Calculations on the (100) surface of AlLaO<sub>3</sub> (I4/mcm) (5.4 Å slab) with HSE06@PBE yield a calculated band gap of 5.32 eV. In experiments on bulk AlLaO3 (perovskite), the band gap is 5.6 eV (d-state bandgap).
With r2SCAN, we obtain for a neutral missing N atom (site 8 of 8) in GeSi<sub>5</sub>N<sub>8</sub> (Pm) (28-atom cell, μ<sub>i</sub> = μ<sub>i</sub>(pure element)) (remark: doubtful: it includes the strain energy of another functional's geometry) a formation energy of 6.21 eV.
With AM05, we obtain for WSeS (Cm) (remark: doubtful: it includes the strain energy of another functional's geometry) an energy of mixing from WS2 and WSe2 in the R3m structure of -2.725 meV/atom.
With PET-MAD-S 1.6 (machine-learned potential), we obtain for the (11-20) surface of TiMoAlC (P-3m1) (7.6 Å film) a surface energy of 2.59 J/m2.